First-principles data

With r2SCAN+rVV10, we obtain for the band of the O-H stretch of OH bonded to Hf (the 3rd highest in wavenumber of 3 such; one mode per cell) at the reacting site before the step Hf-O-H* + TiCl4 → Hf-O-TiCl3* + HCl (earlier: HfCl4 binds at O-H and loses Cl as HCl, then H2O replaces the grafted group's Cl with OH, releasing HCl (three times)) on α-cristobalite SiO2(101) slab bearing 4.9 single silanols (≡Si-OH) per square nanometer of surface (computational cell 1.6 nm² in area) (remark: such values missed their lab check in r2SCAN+rVV10) a harmonic wavenumber of 3807 cm-1, an anharmonic wavenumber (Morse estimate) of 3623 cm-1 and a harmonic wavenumber with D in place of H of 2771 cm-1.